Simulation summary

DFT (r2SCAN) run on La6Au2N (P21/c) (remark: the magnetic order is undecided) finished: net magnetization = 0.07 Bohr magnetons per atom
DFT (r2SCAN) run on monoclinic InGaO₃ (C2/m) finished: net magnetization = 0.00 Bohr magnetons per atom